First-principles data

gaseous ZnEt(OMe), name: ethyl(methoxo)zinc by PBE0-D3(BJ)//ωB97X-D3(BJ) (remark: not checked against measurements) => vertical ionization energy 9.25 eV, adiabatic ionization energy 8.82 eV
gaseous SeS, name: selenium monosulfide by ωB97M-V//ωB97X-D3(BJ) (remark: not checked against measurements) => vertical ionization energy 9.19 eV, adiabatic ionization energy 9.10 eV, vertical electron affinity 1.67 eV, anion vertical detachment energy 1.97 eV